Computed values

CHGNet 0.3.0 (machine-learned potential) run on Al₃CoCuRu (Amm2), [100] axis strained by +2.4%, remaining dimensions unchanged finished: strain energy per atom = 4.093 meV/atom, stress along the uniaxial loading direction (positive for tension) = 4.283 GPa
LDA run on Fe7Ru (Im-3m) finished: theoretical energy gap = 0.00 eV